| formula | symmetry | case | method | remark | result |
|---|---|---|---|---|---|
| rhombohedral DyCo₁₂B₆ | No. 166 | - | r2SCAN meta-GGA | - | formation energy per atom -0.3 eV per atom |
| tetragonal CrO(PO₄) | No. 85 | - | HSE06, on the structure from r2SCAN+rVV10 | - | electronic dielectric constant 3.95 |
| cubic Fe₂Al₃Si | No. 227 | - | r2SCAN+DMFT at 600 K with a fixed double counting | with mostly assumed scattering | DMFT power factor in the paramagnetic state at 600 K 0.0 μW/(cm K²); paramagnetic DMFT electronic thermal conductivity at 600 K 15.5 W/m·K |
| hexagonal Bi₂Ge₃O₉ | No. 176 | - | r2SCAN+rVV10 | - | mean refractive index change per unit pressure 10.90 10⁻³ per GPa; largest stress-optical coefficient 5.40 per TPa; max. AOFM for longitudinal acoustic waves 6.33 10⁻¹⁵ s³/kg; Brillouin figure (n⁷p²/ρv)_max 234.4 10⁻⁹ m² s/kg |
| orthorhombic TmCrB₄ | No. 55 | - | r2SCAN meta-GGA | - | formation energy per atom -0.8 eV per atom |
| (11-20)-oriented hexagonal Ba₂CrTaO₆ surface | No. 194 | - | r2SCAN+U | - | surface energy per unit area 1.3 J m⁻² |
| Cu2B2SeS3 | C2 | (101) surface | r2SCAN meta-GGA | - | surface energy per unit area 0.4 J m⁻² |
| rhombohedral Li₂HfWO₆ | No. 146 | - | HSE06 hybrid DFT | - | calculated E_gap 4.7 eV |
| monoclinic Pd₄Cu₃ | No. 12 | - | r2SCAN, from the Fermi surface | - | direction-averaged plasma frequency 5.25 eV |
| orthorhombic NOF | No. 19 | - | HSE06 hybrid DFT | - | calculated Eg^dir 5.14 eV |
| trigonal Ba₃P₆O₆N₈ | No. 147 | - | HSE06 hybrid DFT | - | magnetization M 0.0 μB/atom |
| Ba4AlNbO8 | Cmmm | - | HSE06 hybrid DFT | with a line 91% as strong at 228 cm⁻¹ | position of the strongest IR peak (HSE06) 426 cm⁻¹ |